DFT results

Formula	Space group	Case	expt.	Theory	Remark	Surface energy [J/m2]
chromium silicide Cr3Si	Fm-3m	(110) surface plane, film 6.0 angstroms in thickness	-	PET-OMat-S (machine-learned potential)	-	2.3
(11-20)-oriented hexagonal MoP surface	-	film 11.3 angstroms in thickness	-	SevenNet-l3i5 (machine-learned potential)	-	1.7
cassiterite (SnO2)	-	(001) surface plane, film 4.8 angstroms in thickness	-	PET-MAD-S 1.6+D3(BJ) (machine-learned potential)	-	2.5
Co-Fe compound CoFe	Cmmm	(010) surface plane, film 4.0 angstroms in thickness	-	PET-OMat-S (machine-learned potential)	-	2.3
TiNb4AlC2	P-6m2	(11-20) surface, 6.1 Å film	-	PET-OMAD-S (machine-learned potential)	-	2.6
Hf4PtCd	C2/m	(100) surface, 17.3 Å film	-	r²SCAN	doubtful: it includes the strain energy of another functional's geometry	2.7
Nb-W compound NbW2	Fmmm	(010) surface plane, film 4.5 angstroms in thickness	-	MACE-MPA-0 (machine-learned potential)	-	2.8
(100)-oriented GeSc2Se2Te2 surface	Imm2	film 8.4 angstroms in thickness	-	PET-OMAD-S (machine-learned potential)	-	0.3
LaAu	Pm-3m	(110) surface, 5.3 Å film	-	RPBE	doubtful: it includes the strain energy of another functional's geometry	0.6
(010)-oriented Zr4CN3 surface	C2/m	film 4.8 angstroms in thickness	-	r²SCAN	doubtful: it includes the strain energy of another functional's geometry	2.8
(11-20)-oriented WSiC2 surface	R3m	film 6.2 angstroms in thickness	-	PET-OMat-S (machine-learned potential)	-	1.9
(001)-oriented rock-salt InN surface	-	film 7.1 angstroms in thickness	-	PET-OMAD-S (machine-learned potential)	-	0.8
(001)-oriented Au surface	Fm-3m	film 16.3 angstroms in thickness	Au (fcc, Fm-3m): mean surface energy = 1.4 J/m² (solid surface tension)	GGA-PBE	doubtful: it includes the strain energy of another functional's geometry	1.2
(100)-oriented Si3CGe2 surface	Imm2	film 5.4 angstroms in thickness	-	PET-MAD-S 1.6 (machine-learned potential)	-	1.2
(100)-oriented Cd5SSe4 surface	Imm2	film 6.5 angstroms in thickness	-	GGA-PBE	-	0.3
scandium aluminum indium nitride ScAl2In3N6	C2/m	(010) surface plane, film 14.1 angstroms in thickness	-	GGA-PBEsol	-	2.3
(11-20)-oriented BeGeAs2 surface	R3m	film 7.7 angstroms in thickness	-	GGA-PBE	-	0.7
gallium aluminum arsenide GaAl2As3	Imm2	(010) surface plane, film 6.1 angstroms in thickness	-	PET-MAD-S 1.6 (machine-learned potential)	-	0.9
mercury zinc telluride HgZnTe2	P3m1	(11-20) surface plane, film 4.4 angstroms in thickness	-	RPBE+D3(BJ)	doubtful: it includes the strain energy of another functional's geometry	0.5
(001)-oriented tetragonal gamma-LiAlO2 surface	-	film 9.4 angstroms in thickness	-	GGA-PBEsol	-	1.7
ZrTi2N3	Immm	(010) surface, 8.7 Å film	-	r²SCAN	doubtful: it includes the strain energy of another functional's geometry	1.5
(001)-oriented rock-salt LaS surface	-	film 14.5 angstroms in thickness	-	GGA-PBE	doubtful: it includes the strain energy of another functional's geometry	0.5
Co-Cu-Al compound CoCuAl	F-43m	(110) surface plane, film 5.9 angstroms in thickness	-	GGA-PBE	doubtful	1.2
potassium chromium sulfide KCrS2	R-3m	(11-20) surface plane, film 5.4 angstroms in thickness	-	GGA-PBE	-	0.6
(110)-oriented half-Heusler TiPtGe surface	-	film 8.4 angstroms in thickness	-	GGA-PBEsol	-	2.1
Hf-Rh-Ga compound HfRhGa	P-62m	(10-10) surface plane, film 12.5 angstroms in thickness	-	GGA-PBE	-	1.9
Fe-Co-Ni compound Fe2CoNi	Pmmm	(110) surface plane, film 6.2 angstroms in thickness	-	EAM (force field)	-	1.6
Zn5SSe2Te2	R3m	(11-20) surface, 6.1 Å film	-	AM05	doubtful: it includes the strain energy of another functional's geometry	0.4
Heusler Ni2MnSn	Fm-3m	(110) surface, 8.4 Å film	-	LDA	doubtful: it includes the strain energy of another functional's geometry	1.7
platinum palladium germanide PtPdGe2	Pmn2_1	(010) surface plane, film 11.4 angstroms in thickness	-	LDA	doubtful: it includes the strain energy of another functional's geometry	1.7
(100)-oriented anatase HfO2 surface	-	film 6.0 angstroms in thickness	-	CHGNet 0.3.0 (machine-learned potential)	-	0.9
Na-Tl compound NaTl	Pm-3m	(110) surface plane, film 8.1 angstroms in thickness	-	GGA-PBE	-	0.3